ordered KNa₀.₅Li₀.₅Te (space group P4̄m2, No. 115) / DFT-PBEsol / stiffness matrix element C33 29.51 GPa / stiffness matrix element C44 9.37 GPa / ν_H 0.273 / longitudinal sound velocity v_l (polycrystalline) 3.245 km/s / aggregate shear-wave velocity V_S 1.812 km/s / Debye temperature from elastic constants 189.4 K
Br₂GdH (space group P6₃/mmc, No. 194) / HSE06+D3(BJ) / stiffness matrix element C33 40.85 GPa / stiffness matrix element C44 10.77 GPa / maximum spin magnetic moment on a single atom 6.855 μ_B / ν_H 0.232
RbZnAs (space group P-6m2) / DFT (LDA) / stiffness matrix element C33 66.01 GPa / stiffness matrix element C44 20.84 GPa / ν_H 0.230 / longitudinal sound velocity v_l (polycrystalline) 4.161 km/s / aggregate shear-wave velocity V_S 2.463 km/s / Debye temperature from elastic constants 271.4 K
WPt3In2 (space group P4/mmm) / DFT-PBEsol / stiffness matrix element C33 263.4 GPa / stiffness matrix element C44 38.25 GPa / ν_H 0.390 / longitudinal sound velocity v_l (polycrystalline) 3.935 km/s / aggregate shear-wave velocity V_S 1.672 km/s / Debye temperature from elastic constants 220.8 K